Crystal  Symmetry  System  Theory  Result
L12 Fe3Ga  -  +1.5% uniaxial strain along [111], other dimensions held  optPBE-vdW  calculated band gap 0.00 eV
Rh5TlAl4  P4/mmm, No. 123  -  PET-OMat-S (machine-learned potential)  volume 14.5 Å³/atom
Zr6SiSb2  P-62m, No. 189  -  WC  density of states within about 0.2 eV of the Fermi level 0.454 states/eV per atom
SnHfS2Se2  C2/m, No. 12  -  r²SCAN+D3(BJ)  volume 24.6 Å³/atom